Simulation summary

At the r²SCAN on HSE06 geometries level, K incorporated on the Al sublattice in wurtzite aluminum nitride (charge +1, spin 3/2, about C3v symmetry, nucleus: N with 4 Al at 1.86 to 1.90 Å, 2.77 Å from the atom with the most spin, mean of 6 alike) (remark: a state with opposed spins is lower; the ground state is unsure) shows a C_Q(¹⁴N) of -0.07 MHz and an integrated spin magnetization in the atom's Voronoi volume of 0.051 electrons.